Computed values

RPBE predicts that the titanium-containing Σ = 7 (321)[-111] symmetrical tilt boundary in body-centred cubic Mo (1.08 solute atoms per nm²) (remark: the same calculation in r2SCAN missed its lab check; the solute's site lies off the boundary plane) has a segregation energy from its most stable site in bulk Mo (negative if bound) (most stable site) of 0.00 eV.